| Compound | Symmetry | Method | Remark | Result |
|---|---|---|---|---|
| CuF$_{6}$Ge | I4/mmm, tetragonal | r²SCAN | - | largest atomic magnetic moment 0.82 Bohr magnetons; net magnetization 0.11 T; energy of the lowest non-ferromagnetic order relative to the ferromagnetic state 7 meV per magnetic atom |
| Li$_{4}$Ni$_{3}$O$_{16}$Sb$_{2}$Ti$_{3}$ | Cm, monoclinic | r2SCAN+U | - | largest atomic magnetic moment 1.67 Bohr magnetons; net magnetization 0.00 T; energy of the lowest non-ferromagnetic order relative to the ferromagnetic state -4 meV per magnetic atom |
| CrSiZr | Pnma, orthorhombic | r²SCAN | - | largest atomic magnetic moment 2.72 Bohr magnetons; net magnetization 0.00 T; magnitude of the spin polarization at the Fermi level 0.00 %; energy of the lowest non-ferromagnetic order relative to the ferromagnetic state -217 meV per magnetic atom |
| Li$_{5}$Nb$_{6}$O$_{18}$ | P1, triclinic | r²SCAN | the magnetic order is undecided | largest atomic magnetic moment 0.71 Bohr magnetons; net magnetization 0.04 T; energy of the lowest non-ferromagnetic order relative to the ferromagnetic state 0.0 meV per magnetic atom |
| Ba2U2O7 | Imma | HSE | the magnetic order is undecided | largest atomic magnetic moment 0.88 Bohr magnetons; net magnetization 0.00 T; energy of the lowest non-ferromagnetic order relative to the ferromagnetic state -2 meV per magnetic atom |
| FTi$_{2}$ | R$\bar{3}$m, rhombohedral | r²SCAN | the magnetic order is undecided | largest atomic magnetic moment 0.37 Bohr magnetons; net magnetization 0.00 T; magnitude of the spin polarization at the Fermi level 0.00 %; energy of the lowest non-ferromagnetic order relative to the ferromagnetic state -1 meV per magnetic atom |
| Bi4RhGe5O18 | Pm | r²SCAN | the magnetic order is undecided | largest atomic magnetic moment 0.47 Bohr magnetons; net magnetization 0.03 T; energy of the lowest non-ferromagnetic order relative to the ferromagnetic state 0.0 meV per magnetic atom |
| Bi$_{3}$MnRh | Cmmm, orthorhombic | r²SCAN | - | largest atomic magnetic moment 4.24 Bohr magnetons; net magnetization 0.00 T; magnitude of the spin polarization at the Fermi level 0.00 %; energy of the lowest non-ferromagnetic order relative to the ferromagnetic state -25 meV per magnetic atom |
| AcBiLi | P4/nmm, tetragonal | r2SCAN+rVV10 | - | largest atomic magnetic moment 0.11 Bohr magnetons; net magnetization 0.00 T; magnitude of the spin polarization at the Fermi level 0.00 %; energy of the lowest non-ferromagnetic order relative to the ferromagnetic state -6 meV per magnetic atom |
| Al$_{2}$FeIr | P4/mmm, tetragonal | r²SCAN | - | largest atomic magnetic moment 2.24 Bohr magnetons; net magnetization 0.00 T; magnitude of the spin polarization at the Fermi level 0.00 %; energy of the lowest non-ferromagnetic order relative to the ferromagnetic state -31 meV per magnetic atom |
| monoclinic iron(II) molybdate (FeMoO₄) | P2/c | r2SCAN+U | - | largest atomic magnetic moment 3.40 Bohr magnetons; net magnetization 0.00 T; energy of the lowest non-ferromagnetic order relative to the ferromagnetic state -9 meV per magnetic atom |
| Cu2MoO5 | C2/m | HSE | - | largest atomic magnetic moment 0.74 Bohr magnetons; net magnetization 0.00 T; energy of the lowest non-ferromagnetic order relative to the ferromagnetic state -5 meV per magnetic atom |
| Cu$_{3}$S$_{8}$Sn$_{3}$ | R$\bar{3}$m, rhombohedral | r²SCAN | - | largest atomic magnetic moment 0.37 Bohr magnetons; net magnetization 0.04 T; magnitude of the spin polarization at the Fermi level 100 %; energy of the lowest non-ferromagnetic order relative to the ferromagnetic state 14 meV per magnetic atom |
| RhZr7Ge8O32 | P1 | r²SCAN | the magnetic order is undecided | largest atomic magnetic moment 0.55 Bohr magnetons; net magnetization 0.02 T; energy of the lowest non-ferromagnetic order relative to the ferromagnetic state 0.0 meV per magnetic atom |
| Co$_{5}$Sn$_{7}$ | I4mm, tetragonal | r²SCAN | - | largest atomic magnetic moment 0.90 Bohr magnetons; net magnetization 0.00 T; magnitude of the spin polarization at the Fermi level 0.00 %; energy of the lowest non-ferromagnetic order relative to the ferromagnetic state -22 meV per magnetic atom |
| CaCoO$_{8}$P$_{2}$Sr | P$\bar{1}$, triclinic | r2SCAN+U | - | largest atomic magnetic moment 2.58 Bohr magnetons; net magnetization 0.00 T; energy of the lowest non-ferromagnetic order relative to the ferromagnetic state -2 meV per magnetic atom |